DFT results

ωB97M-V//PBE0-D3(BJ) predicts that the gas-phase reaction La(triaz)3 → La(triaz)2 + triaz (triaz: 1,3-diisopropyltriazenido) (remark: not checked against measurements; the functionals disagree widely) has a bond dissociation energy at 298 K (as an enthalpy) of 464.2 kJ/mol, a Gibbs free energy of reaction at 298 K and 1 bar of 398 kJ/mol, a Gibbs free energy of reaction at 500 K and 1 bar of 350 kJ/mol and a Gibbs free energy of reaction at 700 K and 1 bar of 302 kJ/mol.

RPBE//rev-vdW-DF2 predicts that bromine transfer from adsorbed Ta(NH)Br$_{3}$ to the N-terminated ε-TaN(10$\bar{1}$1) surface to form adsorbed Ta(NH)Br$_{2}$ has a reaction barrier measured from the adsorbed reactant of 0.11 eV.

ωB97M-V//ωB97X-D3(BJ) gives the gas-phase dissociative ionization e⁻ + TiCl3(acac) → TiCl2(acac) + Cl⁺ + 2 e⁻ (acac: acetylacetonato) (remark: not checked against measurements) a thermochemical threshold at 0 K of 15.85 eV.

r2SCAN gives an O atom (bonded to 2 In and 1 Zn; to 3 In and 1 Zn without the defect; 2.65 Å from the defect) at an O vacancy (charge +2; the missing O was bonded to 2 In and 1 Ga; nearest metals In at 2.2 Å, Ga at 2.3 Å, In at 2.4 Å, In at 3.3 Å and Ga at 3.6 Å) in low-density amorphous InGaZnO$_{4}$ (5.53 g/cm³) (remark: not checked against measurements; a learned potential made the glass; without the cell's charged background, about 0.2 eV higher per unit of positive charge; with the core hole its sign may differ) an initial-state O 1s binding energy relative to the average for oxygen in the defect-free film of 0.30 eV and an initial-state ΔBE(O 1s) vs. the same atom without the defect of 0.56 eV.

LAK on r2SCAN geometries predicts that an In atom (neighbours O at 2.06, 2.15, 2.20, 2.22 and 2.52 Å; nearest metal Ga at 3.04 Å; 1.91 Å from the defect) with the most spin in its sphere at an O vacancy (charge +1; the missing O was bonded to 3 In and 1 Ga; nearest metals In at 1.9 Å, Ga at 2.2 Å, In at 2.7 Å, In at 3.4 Å and In at 3.6 Å) in amorphous 2:1:1 indium-gallium-zinc oxide (remark: not checked against measurements; a learned potential made the glass; the isotropic part lacks core polarization; this form is never the stable one in HSE06) has an A$_{iso}$(¹¹⁵In) of 1912 MHz, a ¹¹⁵In HFCC (smallest-magnitude principal component) of 1842 MHz, a principal value of A(¹¹⁵In) with the second-largest magnitude of 1847 MHz and an A$_{max}$(¹¹⁵In) (hyperfine principal value of largest magnitude) of 2047 MHz.

r2SCAN+rVV10 predicts that F$_{2}$ on chlorinated m-HfO$_{2}$($\bar{1}$11) with 2.3 on-top and 6.9 bridge-bonded Cl per nm² (coverage 0.76 per nm², reacted: split into 2 × F (on Hf), 1 F-F bond opened) (remark: not checked against measurements; other products may be lower) has a ΔE$_{ads}$, reactive, from the gas phase (exothermic < 0) of -4.94 eV.

LDA gives a 5-layer stack of BN in Ab Bc Ca Ab Ca stacking (sites lettered from the bottom, anions in capitals) (remark: not checked against measurements) an a (fixed at the monolayer value) of 2.489 Å, an electrostatic potential jump from the vacuum below to the vacuum above of 295.3 mV and an out-of-plane polarization P_2D (positive upward) of 2.615 pC/m.

rev-vdW-DF2 gives interstitial C inside the layer in free-standing monolayer 1T-HfS2 (remark: the same atoms are lower as another defect; such values missed their lab check) a (−1/0) CTL above the VBM of 1.76 eV, a (−1/0) CTL below the CBM of -0.53 eV, a (0/-1) transition level referenced to vacuum of -4.76 eV, a (0/+2) CTL above the VBM of 0.27 eV, a (0/+2) CTL below the CBM of 0.96 eV and a (+2/0) transition level referenced to vacuum of -6.25 eV.